Simulation summary

formula & symmetry & case & method & remark & result \\
\hline
dissociation of adsorbed CH$_2$CHCHC into adsorbed CHCHCHC and H on Rh(111) & - & - & harmonic transition-state theory on RPBE//rev-vdW-DF2 & - & log10(k$_f$/s⁻¹) at 200 °C 6.3; log10(k$_f$/s⁻¹) at 300 °C 7.4; log10(k$_f$/s⁻¹) at 400 °C 8.2; log10(k$_{rev}$/s⁻¹) at 300 °C, per site at unit coverages 7.5 \\
gas-phase electron-impact dissociative ionization e + AlH$_3$(OH$_2$) → AlH$_3$⁺ + H$_2$O + 2e & - & - & r2SCAN-D4//ωB97X-D3(BJ) & not checked against measurements & thermochemical threshold at 0 K 10.97 eV \\
gaseous W(NO)⁺ & - & quintet, cation of: nitrosyltungsten & ωB97X-D3(BJ) & a ground state's spin is unsure & Hirshfeld charge on W 0.88 e; Hirshfeld charge on the nitrosyl ligand 0.12 e; spin population (Hirshfeld) of the tungsten atom 3.88; Hirshfeld spin population on the nitrosyl ligand 0.12 \\
pristine RuAl (110) facet & - & intact adsorbed WF6, coverage 1.00 per nm² & r2SCAN on r2SCAN+rVV10 geometries & partly dissociated, with a bond stretched by over 18%; at best metastable, as a reacted form is lower & work function after adsorption 5.66 eV \\
CaPd$_3$O$_4$ & Pm$\bar{3}$n & r2SCAN structure & DFT-PBEsol & it has a gap, or nearly one, in some functional, so may be no metal & Sharvin conductance per unit area through the (001) plane 0.0809 ×10¹⁵ S/m²; Sharvin conductance per unit area through the (110) plane 0.0831 ×10¹⁵ S/m²; Sharvin conductance per unit area through the (111) plane 0.0837 ×10¹⁵ S/m² \\
β-Ga2O3 & C2/m & Cu on Ga's site, charge 0, spin 1, on the Ga site with 6 O at a mean 2.00 Å, about Cs symmetry, nucleus: Ga with 6 O at 1.94 to 2.08 Å, 3.07 Å from the atom with the most spin, mean of 2 alike & r2SCAN on HSE06 geometries & - & C$_Q$(⁶⁹Ga) 10.5 MHz; Voronoi spin population of the atom -0.002 electrons \\
c-BN & - & copper substituting for boron, in its lowest form at each charge & DFT-r2SCAN & not checked against measurements & defect relaxation volume in charge state -1 at E$_F$ = E$_{VBM}$ 9.4 Å^3; relaxation volume of the defect with charge -1, electron chemical potential at the CBM 8.9 Å^3; lower bound over defect orientations of the formation energy change per unit tensile biaxial strain in the (001) plane, charge -1, Fermi level at VBM -435 meV/%; upper bound over defect orientations of the formation energy change per unit tensile biaxial strain in the (001) plane, charge -1, Fermi level at VBM -324 meV/%; rate of change of the formation energy with uniaxial-stress tensile strain along [110], q = -1, Fermi energy at the valence band edge, lowest value over orientations -219 meV/%; formation energy change per unit tensile strain under [110] uniaxial stress, highest value over orientations, q = -1, E$_F$ at the valence band maximum -163 meV/% \\
SiO$_2$(101) (α-cristobalite, OSiMe3: 2.4 nm⁻², OH: 2.4 nm⁻²) & - & surface C atom (bonded to 3 H, and to N of the adsorbate; 0.4 Å below the adsorbate-free surface's top heavy atom) beside reacted N2O (turned into CH3N2O (with CH3 from the slab, on Si)), coverage 0.61 per nm² & HSE06 ΔSCF on r2SCAN+rVV10 geometries & its lab check passed, but had no case like this; one of several forms of this termination; other products may be lower & binding energy E$_b$ of the carbon 1s level with respect to the vacuum level of the surface without adsorbates (calibrated to one measured line) 290.77 eV \\
Cu(111) (clean surface) & - & reaction HfCp(OMe)3 → Hf(C5H5)(OMe)2* + OMe* (HfCp(OMe)3 = (cyclopentadienyl)trimethoxohafnium), 0.88 nm² cell & r2SCAN+rVV10 & crowded by its periodic images & Hf–O separation at the saddle point for the bond that breaks 3.19 Å; lower bound on the saddle-point imaginary frequency 158 cm-1 \\
surface reaction CH$_2$CCH$_2$_ads → CH$_2$CCH_ads + H_ads on RhAl(110), Al/Rh termination & - & - & optB88-vdW//rev-vdW-DF2 & not checked against measurements & energy change of the surface reaction, each species adsorbed on its own -0.14 eV \\
gaseous W(NtBu)(NMe2)2 & - & name: (tert-butylimido)bis(dimethylamido)tungsten & ωB97X-D3(BJ) & - & shortest W–N bond length (central atom to ligand) 1.714 Å; maximum W–N distance (central atom to ligand) 1.942 Å; narrowest N–W–N angle 113 deg; θ$_{max}$(N–W–N) 135 deg \\
Si4O5N2 on Si(001) & - & Si dangling bond (backed by three Si, a centre of the Pb family) near the interface, 0.9 Å into the Si from interface 1, total charge -1, reaction: Si-H + H in a bond of the channel → bare Si + H2 & HISS + transition-state theory with a kT/h prefactor & one path at one site in one model; the bonds that change differ from those named; the same calculation in HSE06 missed its lab check & log10(k$_f$/s⁻¹) with zero-point energy correction at 125 °C 3.3; log10(k$_f$/s⁻¹) with zero-point energy correction at 400 °C 7.5; log10 of the ZPE-corrected reverse rate constant in s⁻¹ at 125 °C 9.6; log10 of the ZPE-corrected reverse rate constant in s⁻¹ at 400 °C 11.2 \\
the gas-phase dissociative ionization e⁻ + HfCp2Me2 → HfCpMe2 + Cp⁺ + 2 e⁻ & - & - & PBE0-D3(BJ)//ωB97X-D3(BJ) & not checked against measurements & thermochemical threshold at 0 K 12.60 eV \\
a-InGaZnO (In:Ga:Zn = 10:1:1) & - & O atom (bonded to 2 In and 1 Ga; 3.18 Å from the defect) at an O vacancy (charge 0; the missing O was bonded to 3 In; nearest metals In at 1.4 Å, In at 2.1 Å, In at 2.2 Å, In at 3.2 Å and In at 3.6 Å) & HSE06 on r2SCAN geometries & such values missed their lab check; a learned potential made the glass & electric quadrupole coupling constant C_Q of the O-17 nucleus 4.61 MHz \\
Ru(0001), with a quarter layer of O in hcp hollows (2×2) & - & surface Ru atom (bonded to O and 9 Ru, and to F of the adsorbate; 1.2 Å below the adsorbate-free surface's top heavy atom; one of 3 alike) beside reacted NF3 (split into FN (on Ru) and 2 × F (on Ru)), coverage 0.99 per nm² & r2SCAN+rVV10 & other products may be lower & d(Ru–O) 2.01 Å; length of the shortest ruthenium–ruthenium bond 2.56 Å; length of the longest ruthenium–ruthenium bond 2.84 Å; length of the Ru-F bond to the adsorbed species 2.23 Å \\
O vacancy in an Ru(0001)/amorphous SiO$_2$/Ru(0001) stack with 1.1 more O per nm² & - & 3.8 Å from the electrode's outer plane at interface 2, in the amorphous SiO2, at a site bonded to 2 Si, 10.5×10¹³ per cm² & DFT-r2SCAN & one site in one model; only its sign was checked against measurements & electron barrier shift (positive for an increase in effective work function) 0.18 eV \\
otherwise bare Si(001)-(2×1) & - & reaction H* + H* → H2(g) (recombinative desorption) at facing atoms of two dimer rows (Si-H and Ge-H), 2.36 nm² cell & RPBE//r2SCAN+rVV10 & not checked against measurements; a bare dimer is flat rather than buckled in some state; a state with two lone dangling bonds may have a lower, spin-polarized form; includes a rearrangement after desorption; its electronic state is in doubt & energy cost of desorbing the gaseous product from the surface -0.83 eV \\
O dangling bond (backed by one Si) near the interface of SiO2 on the polar faces of 4H-SiC & - & 3.3 Å into the amorphous SiO2 from interface 1, the Si face, (0001), of 4H-SiC against SiO2 & DFT-HSE06 & one site in one model; this method missed its lab check & 0/-1 CTL referenced to the 4H-SiC VBM 1.09 eV \\
aqueous half-reaction [Mn(HO2)(H2O)5]²⁺ + e⁻ ⇌ [Mn(HO2)(H2O)5]⁺ & - & ligand, in any protonation state: peroxide & PBE0-D3(BJ)/SMD//B3LYP-D4 with no outer waters and a literature proton hydration energy & the same calculation in ωB97M-V/SMD missed its lab check; the method's mean absolute error on like measurements is 0.38 V; spin-contaminated & standard reduction potential on the SHE scale 0.91 V \\
amorphous WO$_3$ surface bearing 4.1 OH groups per square nanometer, a model of the native oxide on W metal & - & tricarbonyl(trimethylenemethane)ruthenium adsorbed, 1.46 nm² cell & optB88-vdW//r2SCAN+rVV10 & not checked against measurements; one patch of a glass that a learned potential made & molecular adsorption energy (negative if bound) -0.84 eV \\
clean a-InGaZnO$_4$ slab & - & surface Zn atom (bonded to 3 O; 1.9 Å below the surface's top heavy atom; one of 2 alike) & r2SCAN+rVV10 & one small patch, and a learned potential made the glass & smallest bond length d(Zn–O) 1.87 Å; largest bond length d(Zn–O) 1.94 Å \\
Si & - & gallium substitutional, charge -1, no free-carrier scattering, 1e20 defects/cm³ & HSE06 (partly with r2SCAN force constants) + T-matrix and Boltzmann transport & the same calculation in r2SCAN missed its lab check on dopants that give free carriers & average phonon-defect relaxation rate 1/τ at 1 THz, force-constant change only 0.0081 ns⁻¹; average phonon-defect relaxation rate 1/τ at 1.5 THz, force-constant change only 0.042 ns⁻¹; average phonon-defect relaxation rate 1/τ at 2 THz, force-constant change only 0.14 ns⁻¹; average phonon-defect relaxation rate 1/τ at 3 THz, force-constant change only 1.6 ns⁻¹; average phonon-defect relaxation rate 1/τ at 4 THz, force-constant change only 24 ns⁻¹; average phonon-defect relaxation rate 1/τ at 6 THz, force-constant change only 24 ns⁻¹ \\
amorphous In-Ga-O with In:Ga = 1:1 & - & O atom (bonded to 2 In and 1 Ga; 2.37 Å from the defect) at interstitial H (charge -1; as H on metal; nearest metals Ga at 1.6 Å, In at 1.9 Å, Ga at 2.7 Å, In at 2.9 Å and Ga at 3.0 Å) & LAK on r2SCAN geometries & such values missed their lab check; a learned potential made the glass; usually not the lowest form at this charge & electric quadrupole coupling constant C_Q of the O-17 nucleus 3.24 MHz \\
gas-phase dissociative electron attachment e⁻ + InMe3(NMe3) → InMe2(NMe3) + CH3⁻ & - & - & r2SCAN-D4//ωB97X-D3(BJ) & not checked against measurements & thermochemical threshold at 0 K 2.68 eV \\
splitting of a free OsBr$_4$ molecule into neutral OsBr$_3$ and Br fragments & - & - & PBE0-D3(BJ)//ωB97X-D3(BJ) & not checked against measurements; a ground state's spin is unsure & energy required to break the bond at T = 0 K 2.63 eV \\
SiMe3Cl adsorbed on bare monoclinic HfO2(-111) & - & coverage 0.76 per nm², reacted: split into SiC3H9 (on O) and Cl (on Hf), 1 Si-Cl bond opened & r2SCAN+rVV10 & not checked against measurements; other products may be lower & E$_{ads}$ for reactive adsorption from the gas phase (negative if exothermic) -2.52 eV \\
surface reaction HCN(ads) → CN(ads) + H(ads) on C49-TiSi$_2$(021) with Si termination (lattice parameters a < c < b) & - & - & RPBE//rev-vdW-DF2 & - & activation energy from the adsorbed reactant 1.05 eV; energy of the activated complex relative to the reactant in the gas phase -0.07 eV \\
scission of surface-bound SiH$_3$CH$_3$ into surface-bound CH$_3$ and SiH$_3$ on Mo(110) & - & - & harmonic transition-state theory on RPBE//rev-vdW-DF2 & it probably has a faster way to split & log10(k$_f$/s⁻¹) at 200 °C 7.9; log10(k$_f$/s⁻¹) at 300 °C 8.8; log10(k$_f$/s⁻¹) at 400 °C 9.5; log10(k$_{rev}$/s⁻¹) at 300 °C, per site at unit coverages 4.8; log10 of the reactive sticking coefficient at 300 °C 0.0 \\
β-Si$_3$N$_4$ & - & tantalum at an interstitial site, charge +3, spin 1, about S6 symmetry, nucleus: Si with 4 N at 1.73 to 1.75 Å, 5.77 Å from the atom with the most spin, mean of 6 alike & r2SCAN on HSE06 geometries & the isotropic part lacks core polarization & A$_{iso}$(²⁹Si) -0.45 MHz; ²⁹Si anisotropic hyperfine parameter b (with A∥ = a + 2b) -0.10 MHz \\
breakdown of CCHCHCCHC already adsorbed on iridium (111) into CHCCHCHC* and adsorbed C & - & - & RPBE//rev-vdW-DF2 & not checked against measurements & energy change of the surface reaction, each species adsorbed on its own 0.21 eV \\
YBi$_2$Cu$_2$O$_4$Se$_2$ & I4/mmm & r2SCAN structure & DFT-HSE06 & - & Sharvin conductance per unit area through the (001) plane 0.0196 ×10¹⁵ S/m²; Sharvin conductance per unit area through the (100) plane 0.204 ×10¹⁵ S/m²; Sharvin conductance per unit area through the (110) plane 0.192 ×10¹⁵ S/m²; Sharvin conductance per unit area through the (101) plane 0.201 ×10¹⁵ S/m²; Sharvin conductance per unit area through the (111) plane 0.191 ×10¹⁵ S/m² \\
the gas-phase reaction RuF5 → RuF4 + F & - & - & a collision-limit estimate on ωB97M-V//PBE0-D3(BJ) with Lindemann falloff & not checked against measurements & decadic logarithm of the maximum rate coefficient in s⁻¹ at 300 °C in 100 Pa of N$_2$ -5.8 \\